[rev-vdW-DF2] a bilayer of GaSe-type In2SSe (S-In-In-Se from the bottom) in AbbA CaaC stacking, sites lettered from the bottom, anions in capitals (remark: not checked against measurements; sensitive to the choice of valence shells): relative energy with respect to AbbA BccB stacking = 2.96 meV per unit cell, van der Waals gap (distance between facing atomic planes) = 2.988 Å
[rev-vdW-DF2] bilayer of GaSe-type GaInSe2 (Se-Ga-In-Se from the bottom) in AbbA AbbA stacking, stacking sequence read from the bottom up, capital letters denote anions (remark: not checked against measurements; sensitive to the choice of valence shells): relative energy with respect to AbbA BccB stacking = 79.11 meV per unit cell, van der Waals gap (distance between facing atomic planes) = 3.807 Å
[optB86b-vdW] bilayer of GaSe-type GaInS2 (S-In-Ga-S from the bottom) on GaSe-type GaInS2 (S-Ga-In-S from the bottom) midway between AbbA BccB and AbbA CaaC stacking, stacking sequence read from the bottom up, capital letters denote anions (remark: not checked against measurements): relative energy with respect to AbbA BccB stacking = 15.08 meV per unit cell, van der Waals gap (distance between facing atomic planes) = 3.118 Å
[optB86b-vdW] parallel bilayer GaSe at the midpoint of the sliding path from AbbA BccB to AbbA CaaC, +2% in-plane biaxial strain, sites labeled bottom to top, uppercase for anions and lowercase for cations (remark: not checked against measurements; sensitive to the choice of valence shells): relative energy with respect to AbbA BccB stacking = 16.64 meV per unit cell, van der Waals gap (distance between facing atomic planes) = 3.291 Å